Computed values

Task: estimate the GGA-PBE result for corundum-type Ga2O3 (ε_biax = -1.5% in the (11-20) plane).
Answer: length of lattice vector a 5.024 Å, c 13.44 Å, ρ_calc 6.275 g cm⁻³, mean nearest-neighbour (NN) spacing 1.936 Å, shortest Ga–neighbor distance in the first coordination shell 1.933 Å and largest Ga–ligand distance in the first coordination shell 2.116 Å
When unstrained Ga2O3 (α (corundum type), R-3c) is measured, a = 4.979, c = 13.429 Å (297 K, X-ray diffraction). When unstrained Ga2O3 (α, R-3c) is measured, the density is 6480 kg/m³.

Q: What does GGA-PBEsol give for HfTaN2 (Amm2) (+1% uniaxial strain along [001])?
A: The largest Hf–ligand distance in the first coordination shell is 2.264 Å and the mean transverse strain ε_trans is -0.227 %.

Q: What does r²SCAN+rVV10 give for hexagonal ScY2AlO6 (P-6m2)?
A: The θD from the mean sound velocity is 597.8 K.

Q: What does SevenNet-l3i5 (machine-learned potential) give for FeB-type TiSi (Pnma)?
A: The volume is 14.9 A^3/atom.

Q: What does GGA-PBE give for trigonal InAl5Sb6 (P31m)?
A: The volume is 31.2 A^3/atom.

Q: What does PBE+D3(BJ) give for trigonal ordered WS0.25Se1.75 (P3m1) (uniaxial [1-100] strain of +3.6%)?
A: The length of lattice vector a is 3.348 Å, the c is 25.27 Å, the ρ_calc is 9.129 g cm⁻³, the mean nearest-neighbour (NN) spacing is 2.516 Å, the shortest Se–neighbor distance in the first coordination shell is 2.533 Å and the largest Se–ligand distance in the first coordination shell is 2.569 Å.

Q: What does GGA-PBE give for orthorhombic CuTi (Cmcm)?
A: The D(E) averaged from about 0.2 eV below to about 0.2 eV above EF is 1.077 states/eV per atom.

Q: What does GGA-PBEsol give for beta-NaFeO2-type LiInSe2?
A: The largest In–ligand distance in the first coordination shell is 2.598 Å.

Q: What does GGA-PBEsol give for CsCl-type LiHg?
A: The length of lattice vector a is 3.273 Å, the ρ_calc is 9.825 g cm⁻³, the mean nearest-neighbour (NN) spacing is 2.835 Å, the shortest Li–neighbor distance in the first coordination shell is 2.835 Å and the largest Li–ligand distance in the first coordination shell is 2.835 Å.
When LiHg (Pm-3m) is measured, a = 3.29 Å (CsCl type, 298 K).

Q: What does PET-MAD-S 1.6 (machine-learned potential) give for orthorhombic TiTaAl4 (Amm2)?
A: The Hill shear modulus is 80.74 GPa and the modulus of elasticity (Hill average) is 196.3 GPa.

Task: estimate the DFT-LDA result for trigonal ordered MoS0.5SeTe0.5 (P3m1) (ε_biax = -0.8% in the (0001) plane).
Answer: calculated direct band gap 0.969 eV

Task: estimate the r²SCAN result for Pt3PdGeSi3 (Pm) (+1.5% biaxial strain in the (100) plane).
Answer: largest Si–ligand distance in the first coordination shell 2.929 Å and lattice strain Δd/d0 of the (100) planes -1.396 %